Calculated properties

Formula; Symmetry; Method; Remark; Enthalpy of mixing ΔH_mix from the Pm-3m end members Sc3InN and La3InN [meV per atom]
LaSc2InN; P4/mmm; TM; doubtful: the cell and its end members may not have kept one structure; 148.7